crystal  space group  system  theory  remark  result
amorphous In-Ga-Zn oxide (In:Ga:Zn = 1:1:4)  -  Zn atom (bonded to 4 O at 1.93 to 2.02 Å), defect-free, quenched sample 1  LAK on r2SCAN geometries  such values missed their lab check; a learned potential made the glass  quadrupole coupling C_Q of ⁶⁷Zn 21.7 MHz
RuCpEt(CO)2 adsorbed on W(110), with half a layer of O in threefold hollows (2×1)  -  not dissociated, surface concentration 0.88E14 cm-2  r2SCAN+rVV10  not checked against measurements  adsorption energy (negative if bound) -1.55 eV
CH3C(CH2)(CH3)N* on the Mo/N-terminated β-Mo2N(001) surface  -  -  optB88-vdW//rev-vdW-DF2  the same calculation in rev-vdW-DF2 missed its lab check  formation energy (against CH4(g), NH3(g) and H2(g)) 1.70 eV
PdAl2  Fm-3m, cubic  -  r2SCAN + Boltzmann transport  this method missed its lab check  electron mean free path at 295 K, as ρλ over the phonon-limited resistivity 12.5 nm; current-weighted electron mean free path at 295 K 13.3 nm
N-decorated Σ3(112)/[1-10] STGB in fcc-Rh  -  areal solute density 1.41 atoms/nm²  RPBE  the same calculation in r2SCAN missed its lab check  segregation energy from its most stable site in bulk Rh (negative if bound) (most stable site) -0.65 eV
wurtzite AlN alloyed with Mg and W at 25% and 8.33% of the cation sites, respectively  -  fully relaxed, single Al32Mg12W4N48 SQS  r2SCAN+rVV10  -  mean Bader charge of Al 2.49 e; mean Bader charge of W 2.48 e; mean Bader charge of Mg 1.70 e; mean Bader charge of N -2.29 e
gaseous CH2Cl  -  name: chloromethyl radical  CCSD(T)//ωB97X-D3(BJ)  -  adiabatic ionization energy 8.70 eV; adiabatic electron affinity 0.66 eV
CdS  P63mc  N on S's site at the I2 stacking fault on (0001), charge -1  r²SCAN  not checked against measurements  segregation energy (on the site nearest the fault plane, negative if bound, from the side of the polar fault on which the guest's energy is lower) 0.048 eV; segregation energy (on the lowest site near the fault, negative if bound, from the side of the polar fault on which the guest's energy is lower) 0.015 eV
AlH2I adsorbed on the Al/Rh-terminated RhAl(110) surface  -  -  rev-vdW-DF2  this method missed its lab check on binding energies; a bond is so stretched that an adsorbate may be little more than its pieces; some starts fell apart, so it may be short-lived  harmonic free energy of adsorption at 10 Pa (200 °C) -1.98 eV; harmonic free energy of adsorption at 10 Pa (300 °C) -1.74 eV; harmonic free energy of adsorption at 10 Pa (400 °C) -1.49 eV
polar orthorhombic (Pca21) ZrO2 with 6.25% Ce on the cation sites, the dopants filling adjacent cation planes in turn, normal to the b axis  -  mechanically free, Zr30Ce2O64 cell, lowest of the unconstrained pathways found for reversing the polarization of 32 formula units  r2SCAN+rVV10  not checked against measurements; its saddle is one of uniform reversal  switching barrier 31.6 meV per formula unit
bare alpha-Al2O3 (0001)  -  C atom (bonded to 3 H and C; C-C 1.47 Å) of intact adsorbed acetylacetone (enol), coverage 0.73 × 10¹⁴ cm⁻²  PBEsol ΔSCF on r2SCAN+rVV10 geometries  not checked against measurements; at best metastable, as a reacted form is lower  core-level C 1s binding-energy shift (relative to C bonded to 3 H and C in gaseous Hacac, 1.49 Å from its heavy neighbour) -0.18 eV
amorphous CoSi (a-CoSi)  -  static configuration from a melt quench  LDA + Kubo-Greenwood on PBEsol geometries  the same calculation in r2SCAN missed its lab check on glasses; the true value may be far higher, owing to localization; a learned potential made the glass  residual resistivity 275 μΩ cm
a-InGaZnO4 obtained at a quenching rate of 270 K ps⁻¹  -  O atom (of a hydroxyl; neighbours Zn at 1.86 Å (which has 3 O), Zn at 1.96 Å (5 O); H at 0.983 Å; 0.98 Å from the defect) at interstitial H (charge +1; as a hydroxyl; nearest metals Zn at 2.3 Å, Zn at 2.4 Å, Ga at 2.5 Å, Ga at 2.8 Å and In at 3.2 Å), 1 eV broadening applied, energy calibrant: measured ZnO peak  r2SCAN with half a core hole  such values missed their lab check; a learned potential made the glass  onset of the O K-edge absorption (where the cross-section reaches 0.25 Mb) 533.42 eV; centroid of the O K-edge absorption (over 528 to 548 eV) 540.29 eV; peak energy of the O K-edge absorption (1st of 4 peaks) 537.6 eV; peak energy of the O K-edge absorption (2nd of 4 peaks) 539.6 eV; peak energy of the O K-edge absorption (3rd of 4 peaks) 542.2 eV; peak energy of the O K-edge absorption (4th of 4 peaks) 544.8 eV
pristine Mo(110)  -  reaction HfCp2Cl2 → Hf(C5H5)2Cl* + Cl* (HfCp2Cl2 = dichlorobis(cyclopentadienyl)hafnium), 1.12 nm² periodic slab, gas held at 10 Pa  transition-state theory on rev-vdW-DF2//r2SCAN+rVV10  this method missed its lab check on sticking probabilities; an upper limit; no saddle was found; with estimated vibrations  log10 of the net rate per site in s⁻¹, ignoring competing reactions (150 °C) 4.1; log10 of the net rate per site in s⁻¹, ignoring competing reactions (250 °C) 4.1; log10 of the net rate per site in s⁻¹, ignoring competing reactions (350 °C) 3.8; log10 of the net rate per site in s⁻¹, ignoring competing reactions (450 °C) 1.7
SiH3Br_ad → SiH2Br_ad + H_ad on TiSi2(021) (C49 phase, Si termination, axes b > c > a)  -  -  harmonic transition-state theory on RPBE//rev-vdW-DF2  the saddle has no imaginary mode on a rigid slab; the reactant is unbound in this method, so this means little  log10 of the forward rate constant in s⁻¹ (200 °C) 11.6; log10 of the forward rate constant in s⁻¹ (300 °C) 11.7; log10 of the forward rate constant in s⁻¹ (400 °C) 11.8
Zn2SnO4  P4122  Al on Zn's site, on the 4a site with 6 O neighbours at a mean 2.13 Å, with the pure elements as reservoirs  HSE  not checked against measurements  formation energy with Fermi level in mid gap -4.77 eV; most stable charge with Fermi level in mid gap 1 e; formation energy with Fermi level at valence band top (charge +1) -6.44 eV